First-principles data

crystal & system & theory & remark & Zr 3d5/2 core-level binding energy (CLBE, from the surface's pre-adsorption vacuum level, aligned to one measured peak) [eV] \\
\hline
hydroxylated monoclinic ZrO2(001), with 7.5 bridging OH per nm² & surface Zr atom (bonded to 6 O, and to Cl of the adsorbate; 1.1 Å below the adsorbate-free surface's top heavy atom) beside reacted SiMe3Cl (split into C3H9Si (on O) and Cl (on Zr)), coverage 0.93 per nm² & r2SCAN ΔSCF on r2SCAN+rVV10 geometries & its lab check passed, but had no case like this; its calibration, in a metal, may not carry over; other products may be lower; less sure for a transition metal in a compound & 186.51 \\